formula & symmetry & theory & density of states within about 0.4 eV of the Fermi level [states/eV per atom] \\
\hline
Bi$_2$SnS$_3$ & Immm & DFT-PBE & 0.429 \\